{"compound": "thermal ALD of Ir on Ir(111) using CpIr(COD) and N2O", "system": "doses: 10 Pa for 2 s then 100 Pa for 10 s, with 5 s purges, cod: 1,5-cyclooctadiene", "method": "a mean-field microkinetic model on optB88-vdW//rev-vdW-DF2 (worse than guessing on published processes)", "remark": "this model missed its lab check; the model has no sink for the precursor's carbon, so any that stays limits growth; etching, with solid C favoured; that may be false, as this functional puts deposition too far uphill; the outcome rests on a by-product's vapour pressure, which is very unsure; the cycles swing, perhaps falsely, and their mean is taken; etching may be this functional's error", "net Ir growth per cycle (400 °C) [atoms/nm²]": -1.9}